Crystal; Symmetry; Case; Method; Remark; Result
SrIrCu3; Cmcm; -; r²SCAN; -; "electric field gradient (EFG) Vzz at iridium nuclei -8.08 ×10²¹ V/m²; η of the EFG at Ir 0.63"
Ba3Ca2Si2N6; #15; electron carriers; HSE06 + SOC; -; maximum S²σ/τ at 900 K 14 ×10¹⁰ W/(m K² s)
BaLa3Ti4O12; #1; -; r2SCAN+U; -; average volume per atom 13 Å3/atom
Pt2Cu5Au2; #12; 197Au Mössbauer effect; r²SCAN; -; "quadrupole splitting (QS) at the Au site -0.52 mm/s; electric field gradient (EFG) Vzz at gold nuclei -4.75 ×10²¹ V/m²; η of the EFG at Au 0.36"
rutile SnO2; #136; Nb incorporated on the Sn sublattice (Nb(Sn)), optimal growth conditions for forming the defect; r2SCAN with HSE06 band edges; further charges may be stable; defect formation energy at mid-gap -1.18 eV
bixbyite In2O3; #206; interstitial K atom (K(i)), optimal growth conditions for forming the defect; r2SCAN with HSE06 band edges; -; "defect formation energy of the +1 charge state for EF at the valence band edge 1.14 eV; defect formation energy of the 0 charge state for EF at the valence band edge 3.71 eV"
Zn2MnBr6; #72; -; r2SCAN + SOC; -; "orbital moment μL of Mn for spins parallel to the c axis 0.017 μ_B; local orbital moment on Mn for spin quantisation along the a axis 0.010 μ_B"
KHgUBr6; P-31c; -; r2SCAN+U; -; "electric field gradient (EFG) Vzz at mercury nuclei 0.81 ×10²¹ V/m²; η of the EFG at Hg 0.07"
AgSnAsTe3; #11; free holes; r2SCAN + SOC; The undoped crystal's own electrons and holes change the coefficient by 10 μV/K or more up to 10¹⁹ per cm³ at 600 K and up to 10²⁰ at 900 K, and the second set's often at heavier doping and lower temperature too. Those values, of which some even have their sign reversed, hang on the gap, and on giving electrons and holes the same relaxation time. r2SCAN usually makes a gap too narrow. HSE06 gives these bands a gap of 0.53 eV; "S (900 K, doping 1e+18 cm⁻³) -87 uV/K; S (900 K, doping 1e+19 cm⁻³) -39 uV/K"
HfCoSn; #189; -; r2SCAN + SOC; -; "MAE density -0.041 MJ/m³; MAE -0.020 meV per magnetic atom"
LiBeN; #14; Gd incorporated on the Li sublattice (Gd(Li)); r2SCAN with HSE06 band edges; "further charges may be stable; 4f levels left out"; "(+2/+1) charge transition level above the VBM 2.76 eV; (+2/+1) charge transition level below the CBM 1.14 eV; (+1/0) charge transition level above the VBM 3.36 eV; (+1/0) charge transition level below the CBM 0.54 eV"
Ag2HgGeSe2S2; #42; -; HSE06 + SOC; -; "intrinsic Seebeck coefficient at 600 K with DOS scattering -666 uV/K; intrinsic Seebeck coefficient at 900 K with DOS scattering -426 uV/K"
ScAl3C3; #194; -; r2SCAN + SOC; The undoped crystal's own electrons and holes change the coefficient by 10 μV/K or more up to 10¹⁹ per cm³ at 600 K and up to 10²⁰ at 900 K, and the second set's often at heavier doping and lower temperature too. Those values, of which some even have their sign reversed, hang on the gap, and on giving electrons and holes the same relaxation time. r2SCAN usually makes a gap too narrow. HSE06 gives these bands a gap of 0.74 eV; "intrinsic S at room temperature -15 uV/K; intrinsic S at 900 K -49 uV/K"
Mn6GaC; #148; -; r2SCAN + SOC; -; "orbital moment μL of Mn for spins parallel to the c axis 0.008 μ_B; orbital moment μL of C for spins parallel to the c axis -0.002 μ_B; orbital moment μL of Mn for spins parallel to [1 0.54 0] 0.010 μ_B; orbital moment μL of C for spins parallel to [1 0.54 0] -0.002 μ_B"
HgCrF6; P-1; -; r2SCAN+U; -; magnetic moment 0.2 μ_B/atom
Ir; R-3m; 193Ir Mössbauer spectrum; r²SCAN; -; "quadrupole splitting (QS) at the Ir site -0.14 mm/s; electric field gradient (EFG) Vzz at iridium nuclei -0.88 ×10²¹ V/m²; η of the EFG at Ir 0.00"
Mg3PtIn; #12; -; r²SCAN; -; "electric field gradient (EFG) Vzz at platinum nuclei 6.00 ×10²¹ V/m²; η of the EFG at Pt 0.25"
Ru2CrGa; #225; -; r2SCAN + SOC; -; "MAE density 2.66 MJ/m³; MAE 0.88 meV per magnetic atom"
MnNb4S8; #194; -; r2SCAN + SOC; -; "MAE density -0.39 MJ/m³; MAE -0.59 meV per magnetic atom"
witherite (BaCO3); Pnma; Pr on Ba's site, in the growth that favours it most; r2SCAN with HSE06 band edges; further charges may be stable; defect formation energy at mid-gap 0.22 eV
La2CoNiC; #123; -; r2SCAN + SOC; -; orbital moment μL of Ni for spins parallel to the c axis 0.026 μ_B
Cu2CdSiSeS3; #8; -; r²SCAN; -; m* (hole polaron) 1.1 m0
MoCr; #221; -; r²SCAN; -; mean spins by Hirshfeld partitioning (Cr) 0.78 μB
CuZnGaSe3; #8; -; r²SCAN; -; m* (hole polaron) 0.57 m0
SrPtGeSi2; #107; -; r²SCAN; -; "electric field gradient (EFG) Vzz at platinum nuclei -2.21 ×10²¹ V/m²; η of the EFG at Pt 0.00"
La2AuAl6Si4; R-3m; 197Au Mössbauer spectrum; r²SCAN; -; "quadrupole splitting (QS) at the Au site 0.70 mm/s; electric field gradient (EFG) Vzz at gold nuclei 6.62 ×10²¹ V/m²; η of the EFG at Au 0.00"
LaPt2GaAl; #119; -; r²SCAN; -; "electric field gradient (EFG) Vzz at platinum nuclei -9.22 ×10²¹ V/m²; η of the EFG at Pt 0.19"
Co2NiIrAl4; #166; neutral Ni monovacancy (V(Ni)), Ni-rich limit; r²SCAN; -; unrelaxed E_form 1.95 eV
La3Ir2Pt2Si4; Immm; 193Ir Mössbauer spectrum; r²SCAN; -; "quadrupole splitting (QS) at the Ir site 0.37 mm/s; electric field gradient (EFG) Vzz at iridium nuclei 2.37 ×10²¹ V/m²; η of the EFG at Ir 0.35"
a-Sc0.8Mg0.2O1.4/4H-SiC stack; -; -; r²SCAN; a learned potential made the glass; "gate dielectric density 3.576 g/cc; insulator's high-frequency relative permittivity ε∞ 3.967"
Sc2C; #164; -; r²SCAN; The state that began with all its spins parallel has moments of quite other sizes, and lies 26 meV per spin above this order in r2SCAN, which is far more than in the model. So its spins don't follow the model, and none of these values can be relied on; "Néel temperature TN 106 K; magnetic ordering temperature in the mean-field approximation 122 K; paramagnetic Curie temperature θp 37 K; width of the magnon spectrum 345 meV"
rhombohedral MoS2; -; Co incorporated on the Mo sublattice (Co(Mo)), optimal growth conditions for forming the defect; r2SCAN+rVV10 with HSE06 band edges; -; "defect formation energy of the -1 charge state for EF at the valence band edge 3.41 eV; defect formation energy of the -2 charge state for EF at the valence band edge 4.37 eV; defect formation energy of the -3 charge state for EF at the valence band edge 6.33 eV"